Simulation summary

r2SCAN meta-GGA predicts that fcc-Ir bicrystal with interstitial O at the asymmetric Σ27 (1 -4 1)/(-11 -4 5) interface, 35.4° misorientation (site no. 1 of 123 in order of increasing energy from a machine-learning potential, 1.06 solutes per nm²) has a shortest O–Ir interatomic distance of 2.02 Å, a Bader charge on the oxygen solute of -0.93 e and a V$_{Vor}$ of solute O of 13.6 Å3.